According to rev-vdW-DF2, a two-dimensional crystal of BN (boron nitride) (space group #187) (2-layer slab) has a softest optical mode frequency at q = 0 (negative if unstable) of 31.78 1/cm. At the PBE level, Zn5S2SeTe2 (space group #44) shows a softest optical mode frequency at q = 0 (negative if unstable) of 41.46 1/cm. At the PBE level, MgZnF4 (magnesium zinc fluoride) (space group #65) shows a softest optical mode frequency at q = 0 (negative if unstable) of 78.41 1/cm and an average ε∞ of 2.218. At the MACE-MPA-0 (machine-learned potential) level, the Ti-Rh-Co-Al compound TiRhCoAl (space group #99) shows a softest optical mode frequency at q = 0 (negative if unstable) of 145.3 1/cm. At the PET-OMat-S+D3(BJ) (machine-learned potential) level, In2SeS (space group P63mc) shows a softest optical mode frequency at q = 0 (negative if unstable) of 18.81 1/cm. According to PET-OMat-S (machine-learned potential), CoCuGaAs (space group Pmn21) has a softest optical mode frequency at q = 0 (negative if unstable) of 88.78 1/cm. At the PBEsol level, the Ti-V-Mn-Fe compound TiVMnFe (space group #99) shows a softest optical mode frequency at q = 0 (negative if unstable) of 156.2 1/cm. According to PET-MAD-S 1.6 (machine-learned potential), HfTi3N2 (hafnium titanium nitride) (space group #38) has a softest optical mode frequency at q = 0 (negative if unstable) of 41.24 1/cm. At the PET-OMat-S (machine-learned potential) level, the Co-Ag-Cu compound CoAgCu2 (space group #123) shows a softest optical mode frequency at q = 0 (negative if unstable) of 92.08 1/cm. According to EAM (force field), the Ta-W compound TaW6 (space group #69) has a softest optical mode frequency at q = 0 (negative if unstable) of 51.16 1/cm. At the PBEsol level, RuNiSi4 (ruthenium nickel silicide) (space group #123) shows a softest optical mode frequency at q = 0 (negative if unstable) of 131.4 1/cm. According to MACE-MPA-0 (machine-learned potential), Ta5NbN6 (space group P-62m) has a softest optical mode frequency at q = 0 (negative if unstable) of -44.71 1/cm.